When trigonal LiNiFeF6 [P321] is calculated with PBE+U, the volume is 11.2 Å³/atom.